PBEsol run on RhAl (space group Pm-3m), randomly placed Ni atoms on Rh sites, 2.8 per 100 lattice sites, or 6% of the Rh sites finished: typical distance from Ni to the nearest Ni = 4.33 Å, typical distance from Ni to the nearest Rh = 2.95 Å, typical distance from Ni to the nearest Al = 2.53 Å, typical distance from Rh to the nearest Rh = 2.96 Å, typical distance from Rh to the nearest Al = 2.57 Å, typical distance from Al to the nearest Al = 2.96 Å